DFT results

When LiNdTiO₄ [P4/nmm] is calculated with DFT-r2SCAN (remark: may include the filling of a band), the deintercalation potential of the least strongly bound Li atom is 4.60 V and the E_bind (least tightly bound Li atom) is 4.60 eV.